Simulation summary

tetragonal Al₂PtIr (space group No. 123); r2SCAN meta-GGA; imaginary part of the dielectric constant due to interband transitions at 0.5 eV 41; imaginary part of the dielectric constant due to interband transitions at 0.75 eV 33; imaginary part of the dielectric constant due to interband transitions at 1 eV 28; imaginary part of the dielectric constant due to interband transitions at 1.25 eV 17; imaginary part of the dielectric constant due to interband transitions at 1.5 eV 11; imaginary part of the dielectric constant due to interband transitions at 2 eV 11
orthorhombic GaZn₃Cu (space group No. 63); r2SCAN meta-GGA; imaginary part of the dielectric constant due to interband transitions at 0.5 eV 64; imaginary part of the dielectric constant due to interband transitions at 0.75 eV 41; imaginary part of the dielectric constant due to interband transitions at 1 eV 33; imaginary part of the dielectric constant due to interband transitions at 1.25 eV 43; imaginary part of the dielectric constant due to interband transitions at 1.5 eV 47; imaginary part of the dielectric constant due to interband transitions at 2 eV 37
orthorhombic In₄IrBa (space group No. 51); r2SCAN meta-GGA; imaginary part of the dielectric constant due to interband transitions at 0.5 eV 20; imaginary part of the dielectric constant due to interband transitions at 0.75 eV 19; imaginary part of the dielectric constant due to interband transitions at 1 eV 22; imaginary part of the dielectric constant due to interband transitions at 1.25 eV 29; imaginary part of the dielectric constant due to interband transitions at 1.5 eV 36; imaginary part of the dielectric constant due to interband transitions at 2 eV 27
rhombohedral Al₂Au₄ScCa (space group No. 166); r2SCAN meta-GGA; imaginary part of the dielectric constant due to interband transitions at 3 eV 7.4; imaginary part of the dielectric constant due to interband transitions at 5 eV 6.8
rhombohedral In₂AgBa (space group No. 160); r2SCAN meta-GGA; imaginary part of the dielectric constant due to interband transitions at 0.5 eV 18; imaginary part of the dielectric constant due to interband transitions at 0.75 eV 24; imaginary part of the dielectric constant due to interband transitions at 1 eV 20; imaginary part of the dielectric constant due to interband transitions at 1.25 eV 22; imaginary part of the dielectric constant due to interband transitions at 1.5 eV 20; imaginary part of the dielectric constant due to interband transitions at 2 eV 11
tetragonal Zn₄PdY₅ (space group No. 123); r2SCAN meta-GGA; imaginary part of the dielectric constant due to interband transitions at 3 eV 11; imaginary part of the dielectric constant due to interband transitions at 5 eV 5.9
Sc8GeP3Te4 (space group R-3m); r2SCAN meta-GGA; imaginary part of the dielectric constant due to interband transitions at 0.5 eV 2.0; imaginary part of the dielectric constant due to interband transitions at 0.75 eV 1.4; imaginary part of the dielectric constant due to interband transitions at 1 eV 2.9; imaginary part of the dielectric constant due to interband transitions at 1.25 eV 5.4; imaginary part of the dielectric constant due to interband transitions at 1.5 eV 11; imaginary part of the dielectric constant due to interband transitions at 2 eV 11
Hg2InCl (space group Cmcm); r²SCAN+rVV10; imaginary part of the dielectric constant due to interband transitions at 0.5 eV 10; imaginary part of the dielectric constant due to interband transitions at 0.75 eV 1.9; imaginary part of the dielectric constant due to interband transitions at 1 eV 0.76; imaginary part of the dielectric constant due to interband transitions at 1.25 eV 0.38; imaginary part of the dielectric constant due to interband transitions at 1.5 eV 0.66; imaginary part of the dielectric constant due to interband transitions at 2 eV 22
rhombohedral Zn₃Ni₂Ti₂ (space group No. 166); r2SCAN meta-GGA; imaginary part of the dielectric constant due to interband transitions at 0.5 eV 51; imaginary part of the dielectric constant due to interband transitions at 0.75 eV 33; imaginary part of the dielectric constant due to interband transitions at 1 eV 35; imaginary part of the dielectric constant due to interband transitions at 1.25 eV 36; imaginary part of the dielectric constant due to interband transitions at 1.5 eV 31; imaginary part of the dielectric constant due to interband transitions at 2 eV 22
Ba2BiMnO6 (space group Fm-3m); r²SCAN+U; imaginary part of the dielectric constant due to interband transitions at 0.5 eV 6.0; imaginary part of the dielectric constant due to interband transitions at 0.75 eV 20; imaginary part of the dielectric constant due to interband transitions at 1 eV 7.9; imaginary part of the dielectric constant due to interband transitions at 1.25 eV 4.9; imaginary part of the dielectric constant due to interband transitions at 1.5 eV 4.2; imaginary part of the dielectric constant due to interband transitions at 2 eV 6.8
TiCoCuZn (space group F-43m); r2SCAN meta-GGA; imaginary part of the dielectric constant due to interband transitions at 0.5 eV 67; imaginary part of the dielectric constant due to interband transitions at 0.75 eV 42; imaginary part of the dielectric constant due to interband transitions at 1 eV 28; imaginary part of the dielectric constant due to interband transitions at 1.25 eV 22; imaginary part of the dielectric constant due to interband transitions at 1.5 eV 18; imaginary part of the dielectric constant due to interband transitions at 2 eV 20
monoclinic Ni₅Ba₂Ge₄ (space group No. 12); r2SCAN meta-GGA; imaginary part of the dielectric constant due to interband transitions at 3 eV 8.8; imaginary part of the dielectric constant due to interband transitions at 5 eV 7.2
hexagonal AuPd₆Sb (space group No. 187); r2SCAN meta-GGA; imaginary part of the dielectric constant due to interband transitions at 0.5 eV 141; imaginary part of the dielectric constant due to interband transitions at 0.75 eV 77; imaginary part of the dielectric constant due to interband transitions at 1 eV 57; imaginary part of the dielectric constant due to interband transitions at 1.25 eV 38; imaginary part of the dielectric constant due to interband transitions at 1.5 eV 25; imaginary part of the dielectric constant due to interband transitions at 2 eV 19
trigonal Sn₄In₂Zn₂Ba₃ (space group No. 164); r2SCAN meta-GGA; imaginary part of the dielectric constant due to interband transitions at 3 eV 15; imaginary part of the dielectric constant due to interband transitions at 5 eV 6.1
tetragonal Rh₄Ti (space group No. 87); r2SCAN meta-GGA; imaginary part of the dielectric constant due to interband transitions at 3 eV 24; imaginary part of the dielectric constant due to interband transitions at 5 eV 6.1
cubic PtNi₂Se₄ (space group No. 227); r2SCAN meta-GGA; imaginary part of the dielectric constant due to interband transitions at 3 eV 11; imaginary part of the dielectric constant due to interband transitions at 5 eV 4.2